DFT results

compound & space group & case & theory & remark & heat of formation [eV per atom] & expt. \\
\hline
BiPSeTe2 & R3m & - & PBE+D3(BJ) & - & -0.1 & - \\
InSbSeTe₂ & C2/m & - & PBE+D3(BJ) & - & -0.2 & - \\
TaNb3CN3 & R3m & - & MS2 & doubtful: it includes the strain energy of another functional's geometry & -0.9 & - \\
GeZr2TiO8 & Pmm2 & - & DFT (LDA) & - & -3.2 & - \\
IrPt & R3̄m & - & DFT (LDA) & doubtful: it includes the strain energy of another functional's geometry & 0.1 & - \\
BaTiO₃ & Amm2 & - & PW91 & - & -3.2 & BaTiO3 (P4mm): formation enthalpy = -394.8 kcal/mol, or -3.424 eV/atom \\
ZrVSe2Te2 & - & sheet & MACE-MPA-0 (machine-learned potential) & - & -0.8 & - \\
InAsAl₂N₄ & P4̄2m & - & SevenNet-0 (machine-learned potential) & - & -0.4 & - \\
W₄N₃ & I4/mmm & - & DFT (LDA) & doubtful: it includes the strain energy of another functional's geometry & -0.3 & - \\
NiCrP & P6̄2m & - & DFT-PBE & doubtful: it includes the strain energy of another functional's geometry & -0.3 & - \\
Pb₃ZrTi₂O₉ & P4/mmm & - & WC & doubtful: it includes the strain energy of another functional's geometry & -2.4 & - \\
GeSnSSe & Pmm2 & - & PET-OMAD-S (machine-learned potential) & - & -0.3 & - \\
In7As3PSb3 & P1 & - & DFT-PBEsol & doubtful: it includes the strain energy of another functional's geometry & -0.1 & - \\
Bi2Te3-type In2Te3 & R-3m & - & PBE+D3(BJ) & - & -0.3 & In2Te3 (β, F-43m): formation enthalpy = -199 kJ/mol \\
Li3VO4 & Pmn21 & - & PBE+U & - & -2.5 & - \\
NbTiGe₂ & Cmmm & - & vdW-DF-C09 & - & -0.4 & - \\
Zr₅Al₂C₃ & R3̄m & - & PET-OMat-S (machine-learned potential) & - & -0.8 & - \\
PbGeCSe & R3m & - & DFT (LDA) & doubtful: it includes the strain energy of another functional's geometry & 0.4 & - \\
WNbCN & R3m & - & DFT-PBE & - & -0.4 & - \\
TiTa₂Nb₃N₆ & P3m1 & - & rev-vdW-DF2 & doubtful: it includes the strain energy of another functional's geometry & -1.5 & - \\
PtCo2GaAl2 & Cmmm & - & PET-OMat-S (machine-learned potential) & - & -0.6 & - \\
Sn₂GeC & P3m1 & - & PBE+SOC & - & 0.7 & - \\
TaNb₂ReS₈ & P2/m & - & optB88-vdW & - & -1.1 & - \\
LuGa₂AlO₆ & Cm & - & LAK & doubtful: it includes the strain energy of another functional's geometry & -2.9 & - \\
Pb4C3Ge & R3m & - & rev-vdW-DF2 & - & 1.3 & - \\
Zn₄GeSiO₈ & P3m1 & - & SevenNet-l3i5 (machine-learned potential) & - & -1.7 & - \\
PbSi6C7 & R3m & - & DFT-PBE & doubtful: it includes the strain energy of another functional's geometry & 0.2 & - \\
D03 Fe₃Ga & Fm3̄m & - & WC & doubtful: it includes the strain energy of another functional's geometry & -0.1 & - \\
In₂GaN₃ & Cm & - & DFT-PBE & doubtful: it includes the strain energy of another functional's geometry & 0.0 & - \\
MoV₃O₈ & C2/m & - & DFT-r2SCAN & - & -2.5 & - \\
Ca₂Sb & I4/mmm & - & PET-MAD-S 1.6 (machine-learned potential) & - & -1.1 & - \\
HfWO₅ & I4mm & - & r2SCAN+rVV10 & doubtful: it includes the strain energy of another functional's geometry & -2.8 & - \\